Calculated properties

According to HSE06+D3(BJ), V4IBr7 (P3m1) (remark: not the ground state; doubtful: it includes the strain energy of another functional's geometry) has an energy of mixing from VI2 and VBr2 in the P-3m1 structure of 7.088 meV/atom.

According to LDA+U, V4I3Br5 (Cm) (remark: not the ground state; doubtful: it includes the strain energy of another functional's geometry) has an energy of mixing from VI2 and VBr2 in the P-3m1 structure of 10.42 meV/atom.